Computed values

[MACE-MPA-0 (machine-learned potential)] Hf3MoC2N2 (space group P4mm, No. 99): c44 = 122.9 GPa
[GGA-PBE] GdGa2AlO6 (space group Cm, No. 8) (remark: doubtful): directionally averaged hole effective mass (harmonic mean) = 1.518 m₀